Computed values

Compound & System & Functional & Remark & O 1s binding energy shift in the initial-state approximation, relative to the O mean in the pristine film [eV] & Initial-state O 1s core-level shift (CLS) from the same atom's binding energy in the pristine structure [eV] \\
\hline
am-InGaZnO$_{4}$ & O atom (neighbours Ga at 1.96 Å (which has 4 O), In at 2.12 Å (5 O), Zn at 2.16 Å (4 O), In at 2.23 Å (5 O); 2.07 Å from the defect) at an O vacancy holding one H (charge -1; as H on metal; the missing O was bonded to 1 In, 2 Ga and 1 Zn; nearest metals Ga at 1.8 Å, Ga at 2.1 Å, In at 2.3 Å, Zn at 2.4 Å and In at 3.7 Å) & r²SCAN & not checked against measurements; a learned potential made the glass; metals trap two of the electrons, and in HSE06 such forms are almost never as stable as charge +1; without the cell's charged background, about 0.2 eV higher per unit of positive charge; with the core hole its sign may differ & 0.93 & 1.15 \\